Computed values

Formula & Symmetry & Case & Theory & Electronic DOS in a window of about ±0.2 eV centered on the Fermi energy [states/eV per atom] \\
\hline
tetragonal NbAg5Zn4 & P4/mmm, #123 & - & r2SCAN+rVV10 & 0.391 \\
Cu7Sn3 & C2/m & +3% uniaxial strain along [001], other dimensions held & hybrid DFT (HSE06) & 0.244 \\